WC predicts that orthorhombic Li₂SOH₂ in Pmn2₁ (remark: doubtful: it relaxed to a cell whose proportions differ from the given one's by over 8%) has an energy of formation of -1.22 eV/atom.